{"formula": "PrCoO3", "sg": "R-3c", "xc": "r2SCAN+U", "formation energy per atom [eV atom⁻¹]": -2.48}
{"formula": "orthorhombic K2As", "sg": "Immm, no. 71", "xc": "HSE", "formation energy per atom [eV atom⁻¹]": -0.31}
{"formula": "rhombohedral NaLaS2", "sg": "R3m, no. 160", "xc": "r2SCAN+rVV10", "formation energy per atom [eV atom⁻¹]": -2.10}
{"formula": "hexagonal CaThTe2", "sg": "P63/mmc, no. 194", "xc": "HSEsol", "formation energy per atom [eV atom⁻¹]": -1.54}
{"formula": "orthorhombic NaMnO2", "sg": "Pmmn, no. 59", "xc": "r2SCAN+U+rVV10", "formation energy per atom [eV atom⁻¹]": -2.05}
{"formula": "tetragonal Mn2Si3", "sg": "P-4c2, no. 116", "xc": "r²SCAN", "formation energy per atom [eV atom⁻¹]": -0.12}
{"formula": "U2OsIr5", "sg": "P4/mmm", "xc": "r²SCAN", "formation energy per atom [eV atom⁻¹]": -0.61}
{"formula": "monoclinic BaLa2F8", "sg": "C2/m, no. 12", "xc": "HSE", "formation energy per atom [eV atom⁻¹]": -4.25}
{"formula": "tetragonal ordered Fe2Ge0.25Si0.75O4", "sg": "P-4m2, no. 115", "xc": "r2SCAN+U", "formation energy per atom [eV atom⁻¹]": -2.07}
{"formula": "monoclinic NaY2InS4", "sg": "P2/m, no. 10", "xc": "HSEsol", "formation energy per atom [eV atom⁻¹]": -1.80}
{"formula": "orthorhombic CsK2AuO2", "sg": "Pnnm, no. 58", "xc": "r²SCAN", "formation energy per atom [eV atom⁻¹]": -1.15}
{"formula": "orthorhombic Lu3Zn11", "sg": "Immm, no. 71", "xc": "r²SCAN", "formation energy per atom [eV atom⁻¹]": -0.34}
{"formula": "orthorhombic MoCoSi", "sg": "Cmcm, no. 63", "xc": "GGA-PBE", "formation energy per atom [eV atom⁻¹]": -0.49}
{"formula": "monoclinic Nb2Mo2O11", "sg": "C2, no. 5", "xc": "r²SCAN", "formation energy per atom [eV atom⁻¹]": -2.45}
{"formula": "LiCaAlF6", "sg": "P-31c", "xc": "HSE", "formation energy per atom [eV atom⁻¹]": -3.74}
{"formula": "orthorhombic BaYbCdSb2", "sg": "Cmc21, no. 36", "xc": "r²SCAN", "formation energy per atom [eV atom⁻¹]": -1.05}
{"formula": "monoclinic N2S3ClF", "sg": "P21, no. 4", "xc": "r2SCAN+D4", "formation energy per atom [eV atom⁻¹]": -0.08}
{"formula": "hexagonal Gd6MnBi2", "sg": "P-62m, no. 189", "xc": "r²SCAN", "formation energy per atom [eV atom⁻¹]": -0.62}
{"formula": "BaTe3", "sg": "P-421m", "xc": "r²SCAN", "formation energy per atom [eV atom⁻¹]": -1.07}
{"formula": "tetragonal BaPbTi2O6", "sg": "P4mm, no. 99", "xc": "r²SCAN", "formation energy per atom [eV atom⁻¹]": -2.97}
{"formula": "tetragonal Li2NiF6", "sg": "P42/mnm, no. 136", "xc": "r2SCAN+rVV10", "formation energy per atom [eV atom⁻¹]": -2.46}
{"formula": "monoclinic Hg3Re2O8S2", "sg": "C2/c, no. 15", "xc": "HSE", "formation energy per atom [eV atom⁻¹]": -1.12}
{"formula": "cubic Ra2MgWO6", "sg": "Fm-3m, no. 225", "xc": "r²SCAN", "formation energy per atom [eV atom⁻¹]": -2.91}
{"formula": "orthorhombic MgZrF6", "sg": "Imm2, no. 44", "xc": "r²SCAN", "formation energy per atom [eV atom⁻¹]": -3.93}